DFT results

When a freestanding 1.18 nm (001) film of NbAs (space group I41md) (non-symmetric slab, 8 layers of atoms, niobium-terminated upper face decorated with ordered chlorine adatoms (8.3 nm⁻²), at 300 K, current parallel to the more resistive <100> axis in the film plane) is calculated with RPBE on rescaled r2SCAN geometries (remark: not checked against measurements), the conductance per unit width in the ballistic limit (Fermi energy shifted by -0.2 eV) is 4.83 G₀/nm, the conductance per unit width in the ballistic limit (Fermi energy shifted by -0.1 eV) is 3.98 G₀/nm, the conductance per unit width in the ballistic limit (Fermi energy shifted by +0.1 eV) is 2.86 G₀/nm and the conductance per unit width in the ballistic limit (Fermi energy shifted by +0.2 eV) is 1.52 G₀/nm.
We ran r²SCAN on a freestanding 1.13 nm (110) film of Al (space group Fm-3m) (thickness 8 ML, temperature 300 K, current direction [1-10]) (remark: not checked against measurements) and found that its G_ball/W is 19.3 G₀/nm, its G_ballistic/A is 1.32 ×10¹⁵ S/m², its area-normalized ballistic conductance relative to bulk is 0.964 and its σ/σ_bulk in the constant relaxation time approximation with τ = τ_bulk is 0.817.
When a free-standing 0.67 nm thick (110) film of Mo (space group Im-3m) (3 atomic layers, with 7.1 Cl atoms/nm² adsorbed in an ordered layer on the top face, 300 K, current along [1-1-1]) is calculated with r²SCAN (remark: not checked against measurements; the adsorbed atoms are so close that they probably repel and overlap), the G_ball/W is 9.83 G₀/nm, the G_ballistic/A is 1.14 ×10¹⁵ S/m², the area-normalized ballistic conductance relative to bulk is 0.945, the σ/σ_bulk in the constant relaxation time approximation with τ = τ_bulk is 0.535 and the ballistic conductance normalised by that of the bare film for the same transport direction is 0.731.
When a free-standing 1.36 nm thick (110) film of Ir (space group Fm-3m) (10 atomic layers, 300 K, current along [001]) is calculated with PBEsol on rescaled r2SCAN geometries (remark: not checked against measurements), the conductance per unit width in the ballistic limit (Fermi energy shifted by -0.2 eV) is 19.6 G₀/nm, the conductance per unit width in the ballistic limit (Fermi energy shifted by -0.1 eV) is 20.5 G₀/nm, the conductance per unit width in the ballistic limit (Fermi energy shifted by +0.1 eV) is 21.0 G₀/nm and the conductance per unit width in the ballistic limit (Fermi energy shifted by +0.2 eV) is 22.1 G₀/nm.
We ran PBEsol on rescaled r2SCAN geometries on a freestanding 1.19 nm (001) film of PtSi (space group Pnma) ([010] transport at 300 K, 16 atomic layers, two Si-terminated surfaces with an as-cut outer Si–Pt interlayer distance of 0.66 Å) (remark: not checked against measurements) and found that its G_ball/W is 7.23 G₀/nm, its G_ballistic/A is 0.472 ×10¹⁵ S/m², its area-normalized ballistic conductance relative to bulk is 1.09 and its σ/σ_bulk in the constant relaxation time approximation with τ = τ_bulk is 0.978.
When a free-standing 0.78 nm thick (001) film of MoSi2 (space group I4/mmm) (6 atomic layers, both faces Si-terminated and cut 1.29 Å above the next Mo layer, with 9.7 F atoms/nm² adsorbed in an ordered layer on the top face, 300 K, current along [110]) is calculated with r²SCAN (remark: not checked against measurements), the G_ball/W is 4.99 G₀/nm, the G_ballistic/A is 0.494 ×10¹⁵ S/m², the area-normalized ballistic conductance relative to bulk is 4.39 and the σ/σ_bulk in the constant relaxation time approximation with τ = τ_bulk is 3.32.
We ran PBEsol on rescaled r2SCAN geometries on a free-standing 0.64 nm thick (110) film of IrAl (space group Pm-3m) (3 atomic layers, with 7.9 N atoms/nm² adsorbed in an ordered layer on the top face, 300 K, current along [001]) (remark: not checked against measurements) and found that its G_ball/W is 7.96 G₀/nm, its G_ballistic/A is 0.972 ×10¹⁵ S/m², its area-normalized ballistic conductance relative to bulk is 2.84, its σ/σ_bulk in the constant relaxation time approximation with τ = τ_bulk is 1.97 and its ballistic conductance normalised by that of the bare film for the same transport direction is 0.899.
We ran r²SCAN on a freestanding 0.74 nm (111) film of NiAl (space group Pm-3m) (9 atomic layers thick, Al-terminated top and bottom, top side covered with 7.1 ordered F adatoms per nm², current in the [10-1] direction at 300 K) (remark: not checked against measurements) and found that its G_ball/W is 8.40 G₀/nm, its G_ballistic/A is 0.875 ×10¹⁵ S/m², its area-normalized ballistic conductance relative to bulk is 0.851, its σ/σ_bulk in the constant relaxation time approximation with τ = τ_bulk is 0.791 and its ballistic conductance normalised by that of the bare film for the same transport direction is 0.911.
When a freestanding 1.05 nm (110) film of RuAl (space group Pm-3m) (slab of 5 atomic layers, ordered O adlayer (7.9 atoms/nm²) on the top surface, 300 K, transport along [1-10]) is calculated with r²SCAN (remark: not checked against measurements; magnetic here, unlike the bulk, perhaps spuriously; functionals differ widely on its moments), the conductance per unit width in the ballistic limit (Fermi energy shifted by -0.2 eV) is 10.9 G₀/nm, the conductance per unit width in the ballistic limit (Fermi energy shifted by -0.1 eV) is 10.6 G₀/nm, the conductance per unit width in the ballistic limit (Fermi energy shifted by +0.1 eV) is 8.80 G₀/nm and the conductance per unit width in the ballistic limit (Fermi energy shifted by +0.2 eV) is 8.11 G₀/nm.
We ran PBEsol on rescaled r2SCAN geometries on a freestanding 2.38 nm (111) film of Au (space group Fm-3m) (thickness 10 ML, temperature 300 K, current direction [10-1]) (remark: not checked against measurements) and found that its conductance per unit width in the ballistic limit (Fermi energy shifted by -0.2 eV) is 27.5 G₀/nm, its conductance per unit width in the ballistic limit (Fermi energy shifted by -0.1 eV) is 27.8 G₀/nm, its conductance per unit width in the ballistic limit (Fermi energy shifted by +0.1 eV) is 28.3 G₀/nm and its conductance per unit width in the ballistic limit (Fermi energy shifted by +0.2 eV) is 28.7 G₀/nm.
We ran r²SCAN on a freestanding 3.92 nm (111) film of Cu (space group Fm-3m) (thickness 19 ML, temperature 300 K, current direction [10-1]) (remark: not checked against measurements) and found that its conductance per unit width in the ballistic limit (Fermi energy shifted by -0.2 eV) is 57.9 G₀/nm, its conductance per unit width in the ballistic limit (Fermi energy shifted by -0.1 eV) is 58.3 G₀/nm, its conductance per unit width in the ballistic limit (Fermi energy shifted by +0.1 eV) is 59.1 G₀/nm and its conductance per unit width in the ballistic limit (Fermi energy shifted by +0.2 eV) is 59.2 G₀/nm.
When a free-standing 1.14 nm thick (110) film of NiSi2 (space group Fm-3m) (6 atomic layers, 300 K, current along [1-10]) is calculated with RPBE on rescaled r2SCAN geometries (remark: not checked against measurements), the G_ball/W is 5.73 G₀/nm, the G_ballistic/A is 0.382 ×10¹⁵ S/m², the area-normalized ballistic conductance relative to bulk is 0.642 and the σ/σ_bulk in the constant relaxation time approximation with τ = τ_bulk is 0.561.